First-principles data

* AlGaP$_{2}$ (space group R$\bar{3}$m), +1% equibiaxial strain in (0001): DFT (LDA) average volume per atom 21 A^3/atom
* Au$_{2}$InSb (space group R$\bar{3}$m): DFT-PBEsol average volume per atom 22 A^3/atom
* Bi$_{2}$CuO$_{6}$Ru (space group R3), under 4 GPa pressure: PET-OMat-S (machine-learned potential) (remark: not the ground state) average volume per atom 13 A^3/atom
* HTa (space group Cccm): DFT (LDA) average volume per atom 10 A^3/atom
* YHgO6I (space group P312): MACE-MPA-0 (machine-learned potential) average volume per atom 14 A^3/atom
* Cd$_{2}$MgSn (space group P4/mmm): DFT (LDA) average volume per atom 21 A^3/atom
* AlGaN$_{4}$Sc$_{2}$ (space group P4/mmm), under 5 GPa pressure: DFT-PBEsol average volume per atom 10 A^3/atom
* CSi$_{2}$ (space group I$\bar{4}$m2): DFT-r2SCAN average volume per atom 13 A^3/atom
* O$_{6}$PdPt$_{2}$Sr (space group Cmmm), +3% equibiaxial strain in (100): SevenNet-0 (machine-learned potential) average volume per atom 13 A^3/atom
* InNiPdSc (space group F$\bar{4}$3m): MACE-MPA-0 (machine-learned potential) average volume per atom 17 A^3/atom
* MgLa2Hg3 (space group P4/mmm): DFT (LDA) average volume per atom 24 A^3/atom
* tetragonal double perovskite Sr2CdWO6 (space group I4/m), at 6 GPa: PET-MAD-S 1.6 (machine-learned potential) average volume per atom 13 A^3/atom